* NaPr9Si6O24S2 (P3): HSE06 hybrid DFT (remark: 4f levels left out) calculated smallest direct band-gap energy Eg,dir 4.27 eV